We ran DFT-HSE06 on SrPb3S4 (Cmmm) and found that its calculated VBM–CBM gap is 1.2 eV. When CsCeTeCl2 (Cmcm) is calculated with r²SCAN+rVV10, the calculated VBM–CBM gap is 0.5 eV. We ran DFT-r2SCAN on Tl2(HF2)2F (P-1) and found that its calculated VBM–CBM gap is 2.9 eV. We ran DFT-HSE06 on Ba2GaSiP (P21/m) and found that its calculated VBM–CBM gap is 0.4 eV. We ran DFT-HSE06 on PdPt3Ge2 (Pmc21) and found that its calculated VBM–CBM gap is 0.0 eV. When CoRhIr2 (Cm) is calculated with DFT-HSE06, the calculated VBM–CBM gap is 0.0 eV. When TcOF4 (P63/m) is calculated with DFT-HSE06, the calculated VBM–CBM gap is 3.5 eV. We ran DFT-r2SCAN on Zn2GaCr3Se8 (R-3m) and found that its calculated VBM–CBM gap is 0.9 eV. When KNa4FeO4 (Pbca) is calculated with DFT-HSE06, the calculated VBM–CBM gap is 3.6 eV. When HfRh6Sn (P4/mmm) is calculated with DFT-HSE06, the calculated VBM–CBM gap is 0.0 eV. When RbY(SO4)2 (P2/c) is calculated with DFT-HSE06, the calculated VBM–CBM gap is 7.9 eV. When SrZnCl4 (I41/a) is calculated with DFT-HSE06, the calculated VBM–CBM gap is 6.1 eV. When Rb4CuAuP2 (C2/m) is calculated with DFT-HSE06, the calculated VBM–CBM gap is 1.6 eV. When La2Y2Pb2C (I4/mmm) is calculated with DFT-HSE06, the calculated VBM–CBM gap is 0.0 eV. We ran DFT-HSE06 on RbCuNpSe3 (Cmcm) and found that its calculated VBM–CBM gap is 1.9 eV. When BaZr(AsO4)2 (P-3) is calculated with DFT-HSE06, the calculated VBM–CBM gap is 6.1 eV. We ran r²SCAN+rVV10 on K3Sc2VSe6 (C2/m) and found that its calculated VBM–CBM gap is 0.7 eV. When TaW2Se2S4 (P3m1) is calculated with r²SCAN+rVV10, the calculated VBM–CBM gap is 0.0 eV. We ran DFT-HSE06 on K3TlAc2O6 (C2/m) and found that its calculated VBM–CBM gap is 2.8 eV. We ran DFT-HSE06 on Tl2CeU2Se6 (C2/m) and found that its calculated VBM–CBM gap is 0.3 eV. When C13H17ClN2O3S (P-1) is calculated with DFT-HSE06, the calculated VBM–CBM gap is 3.1 eV. We ran DFT-HSE06 on C5H9NO (P21/c) and found that its calculated VBM–CBM gap is 6.0 eV. We ran DFT-HSE06 on RbScCl4 (Pbcn) and found that its calculated VBM–CBM gap is 5.6 eV. We ran DFT-HSE06 on C24H16CuF6O4 (P-1) and found that its calculated VBM–CBM gap is 3.0 eV. We ran DFT-HSE06 on Li2Cu2TiS4 (I-42m) and found that its calculated VBM–CBM gap is 2.7 eV. When Cs2TlAg2Br7 (I4/mmm) is calculated with DFT-HSE06, the calculated VBM–CBM gap is 0.0 eV. We ran DFT-HSE06 on Rb2PtS2 (Cmc21) and found that its calculated VBM–CBM gap is 2.4 eV. We ran GW (G0W0 from r²SCAN+U) on IrF4 (Fdd2) and found that its calculated VBM–CBM gap is 3.6 eV. We ran r²SCAN+rVV10 on C10H8B2N4F4 (C2/m) and found that its calculated VBM–CBM gap is 1.6 eV. When Ba8As2P3 (Cmmm) is calculated with r²SCAN+rVV10, the calculated VBM–CBM gap is 0.0 eV. When CdAu2F12 (C2/c) is calculated with DFT-HSE06, the calculated VBM–CBM gap is 4.2 eV. We ran DFT-HSE06 on Ra2HgSn (Fm-3m) and found that its calculated VBM–CBM gap is 0.3 eV.